crystal, symmetry, system, functional, remark, substitution energy [eV]
Ga₅AlAs₆, "R3, #146", "Si incorporated on the As sublattice (site 3 of 4), 1-in-12 replacement", PET-OMat-S (machine-learned potential), -, 1.26
LiCl, R-3m, "Pb substituting for Li, under +1% of biaxial strain in the (111) plane, 1 in 16", optB86b-vdW, doubtful: it includes the strain energy of another functional's geometry, 5.29
InGaScSb₃, "I4mm, #107", "Hg incorporated on the In sublattice, 1-in-5 replacement", PBE, -, 0.37
theta-aluminum oxide, -, "Si incorporated on the Al sublattice (6-fold site), 1-in-12 replacement", PBEsol, -, 4.33
Al4P3As, Amm2, "C substituting for As, under -1.2% of biaxial strain in the (001) plane, 1 in 4", revTPSS, doubtful: it includes the strain energy of another functional's geometry, 1.67
AlCu, "R3̄m, #166", "Zn incorporated on the Al sublattice, 1-in-16 replacement", PBE+D3, doubtful: it includes the strain energy of another functional's geometry, 0.17
Pd₅GaAs, "P4/mmm, #123", "Cd incorporated on the Ga sublattice, 1-in-4 replacement", PBEsol, -, 0.82
InGa₂Al₃N₆, "P1, #1", "Mg incorporated on the Ga sublattice (site 2 of 2), 1-in-4 replacement", PET-OMAD-S (machine-learned potential), -, 0.99
chalcopyrite copper indium diselenide, "I4̄2d, #122", "Cd incorporated on the In sublattice, 1-in-8 replacement", PET-MAD-S 1.6 (machine-learned potential), -, 0.19
ordered Cd₀.₂₅Hg₀.₇₅Te, "P4̄3m, #215", "Ga incorporated on the Cd sublattice, 1-in-4 replacement", PBEsol, doubtful, 0.41
chalcopyrite copper aluminum ditelluride, -, "Hg incorporated on the Al sublattice, 1-in-8 replacement", LDA, doubtful: it includes the strain energy of another functional's geometry, 1.00
Rh₃Si₂, "P3̄m1, #164", "Fe incorporated on the Rh sublattice (12-fold site), 1-in-18 replacement", r2SCAN+rVV10, doubtful: it includes the strain energy of another functional's geometry, 1.41
AlB2-type vanadium diboride, "P6/mmm, #191", "Ti incorporated on the vanadium sublattice, 1-in-8 replacement", LDA, doubtful: it includes the strain energy of another functional's geometry, -1.01
hydrophilite (calcium chloride), -, "Se incorporated on the Cl sublattice, 1-in-16 replacement", PBEsol, -, 3.18
Ge3N4, I-43d, "S substituting for N, 1 in 16", SevenNet-0 (machine-learned potential), -, 1.40
ordered Hg₀.₅Zn₀.₅S, "P3m1, #156", "Cl incorporated on the S sublattice (site 1 of 6), 1-in-18 replacement", PBEsol, -, 0.02
CaCrF₄, "I4/mcm, #140", "O incorporated on the F sublattice, 1-in-16 replacement", r²SCAN, -, 1.29
ordered Ge₀.₈Si₀.₂, "C2/m, #12", "Ga incorporated on the Ge sublattice (site 4 of 4), 1-in-24 replacement", PW91, doubtful: it includes the strain energy of another functional's geometry, 0.02
CuAg3Cl4, P-43m, "Mg substituting for Cu, 1 in 4", PBE, -, -2.06
ordered Ga₀.₅Al₀.₅As, "P2/m, #10", "Si incorporated on the As sublattice (next to 1 Al, 1 As and 2 Ga), 1-in-16 replacement", PBEsol, -, 1.03
ordered Sn₀.₁₂₅Si₀.₈₇₅, "P4̄3m, #215", "Bi incorporated on the Si sublattice (next to 3 Si and 1 Sn), 1-in-28 replacement", r²SCAN, doubtful: it includes the strain energy of another functional's geometry, 1.44
Li₃Zr₂Ir₃B, "R3m, #160", "S incorporated on the B sublattice, 1-in-4 replacement", PET-MAD-S 1.6 (machine-learned potential), -, 0.13
In3AsSb2, P3m1, "Mg substituting for In (next to 1 As and 3 Sb), 1 in 12", MACE-MPA-0 (machine-learned potential), -, -0.29
ordered W₀.₅Mo₀.₅Se₂, "P6̄m2, #187", "Fe incorporated on the Mo sublattice, (0001)-oriented, in-plane biaxial strain of -1.6%, 1 of 4 sites doped", PBE+D3(BJ), -, 2.29